First-principles data

According to DD-PBE0 on HSE06 geometries, Ge on Si's site next to Ge on Si's site in β-Si3N4 in P63/m (charge -1, spin 1/2, about C1 symmetry, nucleus: Si with 4 N at 1.70 to 1.75 Å, 3.15 Å from the atom with the most spin) (remark: this charge is never the stable one; the isotropic part lacks core polarization) has an isotropic ²⁹Si hyperfine coupling a of -20.0 MHz and an axial ²⁹Si hyperfine coupling b (A∥ = a + 2b) of -1.09 MHz.
At the optB88-vdW//rev-vdW-DF2 level, the reaction CuO(iPr-amd)* → CuO* + iPr-amd* on Cu(111) (iPr-amd: N,N'-diisopropylacetamidinate) (remark: the same calculation in rev-vdW-DF2 missed its lab check; the saddle has no imaginary mode on a rigid slab) shows an activation barrier from the adsorbed reactant of 0.90 eV.
According to optB86b-vdW on r2SCAN geometries, Mo vacancy migration in Mo3Si in #223 (self-diffusion, rich conditions limited only by precipitation of the pure elements or spontaneous vacancies, not by secondary compounds) (remark: the same calculation in r2SCAN missed its lab check; an upper bound; diffusion in real samples may be far faster) has an activation energy of diffusion with equilibrium vacancies (Mo-rich) of 5.20 eV and an activation energy of diffusion with equilibrium vacancies (Si-rich) of 4.79 eV.
At the PBEsol level, polar orthorhombic (Pca21) HfO2 with Gd on 6.25% of the cation sites and compensating vacancies on 1.56% of the O sites ((111) film at +2% biaxial strain, one quasi-random Hf30Gd2O63 cell, lowest unconstrained path found for polarization reversal in 32 formula units) (remark: not checked against measurements) shows a switching barrier of 29.1 meV per formula unit.
According to rev-vdW-DF2, Rh_Al antisite 4.3 Å below the Al/Rh-terminated RhAl(110) surface (remark: this method missed its lab check on pure metals) has a substitution energy (Rh taken from solid Rh, Al returned to solid Al) of 3.09 eV.
At the ωB97X-D3(BJ) level, the vapor-phase conversion of ZrH2Cl2 and AlH3 into ZrH3Cl and AlH2Cl by exchange of ligands shows a Zr-Cl distance (reacting bond in the first reactant) of 2.32 Å, a Zr-Cl Mayer bond order (reacting bond in the first reactant) of 1.11, a Hirshfeld charge on the Zr in the first reactant of 0.67 e, a Al-H distance (reacting bond in the second reactant) of 1.59 Å, a Al-H Mayer bond order (reacting bond in the second reactant) of 0.95 and a Hirshfeld charge on the Al in the second reactant of 0.49 e.
According to HSE06, an interstitial O atom close to the interface of a-Al2O3 with bixbyite-type In2O3(001) (7.5 Å into the bixbyite In2O3 from interface 1, bonded to 1 In + 2 O at charge +2, bonded to 4 In at charge -2) (remark: one site in one model; the defect moves or rebonds away from this site; its depth differs with its charge; this method missed its lab check) has a transition level above valence band of bixbyite In2O3 (0/-2) of 2.42 eV, a transition level below conduction band of bixbyite In2O3 (0/-2) of 0.18 eV, a transition level above valence band of amorphous Al2O3 (0/-2) of 2.52 eV and a transition level below conduction band of amorphous Al2O3 (0/-2) of 2.92 eV.
At the r2SCAN+rVV10 level, the removal of one surface atom as ZnBr2(g) on initially bare (10-10) surface of wurtzite ZnO, with 3.0 nm⁻² O each replaced by 2 Br (1.34 nm² supercell) (remark: not checked against measurements; a rebuilt layer, which a real surface needn't reach; an upper bound) shows a removal energy (at the easiest site found, with any ligands taken from the surface) of 2.72 eV.